AlILa (#166) / DFT-r2SCAN / formation energy -1.1 eV/atom
CaIF (P4/nmm) / DFT-r2SCAN / formation energy -3.1 eV/atom
orthorhombic perovskite NdO3Rh / DFT-r2SCAN / formation energy -2.4 eV/atom
CP2Ti6 (#12) / DFT-r2SCAN / formation energy -1.0 eV/atom